Computed values

In$_{2}$Sn$_{2}$Se$_{5}$ (space group C2/m, monoclinic) by DFT-r2SCAN → r2SCAN band gap without spin-orbit coupling 0.10 eV
CdZr$_{2}$TeO$_{8}$ (space group Cmmm, orthorhombic) by DFT-r2SCAN → r2SCAN band gap without spin-orbit coupling 2.79 eV
AuInSe2 (space group C2) by DFT-r2SCAN → r2SCAN band gap without spin-orbit coupling 1.78 eV
Sr7H12At2 (space group P-6) by DFT-r2SCAN → r2SCAN band gap without spin-orbit coupling 3.64 eV
Sr$_{7}$Ca$_{2}$Al$_{3}$O$_{12}$F$_{3}$ (space group P1, triclinic) by DFT-r2SCAN → r2SCAN band gap without spin-orbit coupling 5.17 eV
Ba$_{4}$Ga(CN$_{2}$)N$_{3}$ (space group P2$_{1}$/c, monoclinic) by DFT-r2SCAN → r2SCAN band gap without spin-orbit coupling 1.88 eV
AgAsS2 (space group P21) by DFT-r2SCAN → r2SCAN band gap without spin-orbit coupling 1.25 eV; vs experiment: AgAsS2 (phase not stated): band gap = 2.08 eV (295 K, indirect, polarization perpendicular to crystal axis, indirect absorption edge)
C$_{8}$H$_{10}$ClN$_{3}$O (space group P$\bar{1}$, triclinic) by DFT-r2SCAN → r2SCAN band gap without spin-orbit coupling 2.99 eV
Ba$_{5}$Bi$_{4}$ (space group Cmce, orthorhombic) by DFT-r2SCAN → r2SCAN band gap without spin-orbit coupling 0.23 eV
AgGaCl$_{4}$ (space group I$\bar{4}$, tetragonal) by DFT-r2SCAN → r2SCAN band gap without spin-orbit coupling 3.72 eV
MgAl$_{2}$O$_{4}$ (space group Cmcm, orthorhombic) by DFT-r2SCAN → r2SCAN band gap without spin-orbit coupling 6.17 eV
CsBiCr$_{2}$O$_{8}$ (space group C2/m, monoclinic) by DFT-r2SCAN → r2SCAN band gap without spin-orbit coupling 1.98 eV